1. CaRu2As2 (I4/mmm), (101) surface, ending in half a plane of Ca over Ru: DFT-r2SCAN work function 3.46 eV
2. La$_3$Ir$_2$ (11$\bar{2}$6) surface (#148), La$_3$Ir termination above La$_3$Ir$_4$: DFT-r2SCAN work function 2.62 eV
3. LaAg3Al2 (P6/mmm), (11-21) surface, ending in Ag over LaAg2Al2: DFT-r2SCAN work function 3.70 eV
4. ErCd$_3$ (010) surface (#63), 2 Cd termination above Er: DFT-r2SCAN work function 3.98 eV